Li4BaAs2 (space group No. 166), Si dopant on an As site, 1 in 14 | SevenNet-l3i5 (machine-learned potential) | ΔE_sub: 2.4 eV
V7Ge (space group Pm-3), In substituting for Ge, 1 in 4 | DFT-HSE06 | ΔE_sub: 2.3 eV
uranium oxysulfide (UOS) (space group No. 129), P dopant on a S site, 1 in 8 | PET-OMat-S (machine-learned potential) | ΔE_sub: 1.5 eV
β-MoB2 (space group R-3m), W substituting for Mo, 1 in 8 | r2SCAN+rVV10 | ΔE_sub: 0.3 eV